First-principles data

crystal	system	functional	remark	Ga 2p XPS binding energy shift vs. the mean over Ga atoms in the defect-free film [eV]
InGaZnO$_4$ with an amorphous structure	Ga atom (with a share of the trapped electrons; neighbours O at 1.87, 1.89 and 1.96 Å; nearest metal In at 2.63 Å; 1.69 Å from the defect) at an O vacancy (charge 0; the missing O was bonded to 2 In and 1 Ga; nearest metals Ga at 1.7 Å, In at 1.9 Å, In at 2.7 Å, In at 3.5 Å and In at 3.6 Å)	LAK ΔSCF on r²SCAN geometries	not checked against measurements; a learned potential made the glass	-0.65